According to r²SCAN+rVV10, P4132 Ta3Al2C(100) on Fm-3m LaSb(100) has a separation work of 1.91 J m⁻², a minimum interfacial distance of 2.42 Å and an interfacial contact potential of 0.170 eV.

At the r²SCAN+rVV10 with HSE06 band edges level, an orthorhombic ScGe (111) contact on orthorhombic GdScO3 (100), fit 2 (remark: this method failed a lab check: a barrier's change between two metals on one substrate; 4f levels left out) shows a Schottky barrier height for electrons of 2.14 eV and a Schottky barrier height for holes of 4.14 eV.